Computed values

Crystal	System	Method	Shortest Ru-Al bond distance [Å]	d_max(Ru–Al) [Å]	Shortest Ru–Ru bond length [Å]	Longest Ru–Ru bond [Å]	Minimum Ru–C bond distance to the adsorbed species [Å]	Maximum Ru–C bond distance to the adsorbate [Å]
clean RuAl(110) slab	surface Ru atom (bonded to 6 Al and 4 Ru, and to 2 C of the adsorbate; 0.2 Å above the adsorbate-free surface's top heavy atom) beside intact adsorbed tricarbonyl(1,3-cyclohexadiene)ruthenium, 1.00 nm⁻² coverage	r²SCAN+rVV10	2.59	2.74	2.92	3.12	2.05	2.17